{"compound": "cubic scandium trialuminide", "space_group": "Pm-3m, #221", "system": "L12-ordered, fully relaxed [211] tensile test", "method": "DFT (r2SCAN)", "lowest normal-mode frequency of a small supercell at tensile strain ε = 12.5% (centre-of-mass translations omitted, negative for an unstable mode) [THz]": 1.82, "lowest normal-mode frequency of a small supercell at tensile strain ε = 15% (centre-of-mass translations omitted, negative for an unstable mode) [THz]": 0.52}